DFT results

## a-InGaZnO$_4$ obtained at a quenching rate of 270 K ps⁻¹, Zn atom (bonded to 4 O at 1.93 to 2.09 Å), defect-free, quenched sample 8
LAK on r²SCAN geometries results
remark: such values missed their lab check; a learned potential made the glass
C_Q (e²qQ/h) of ⁶⁷Zn: 26.9 MHz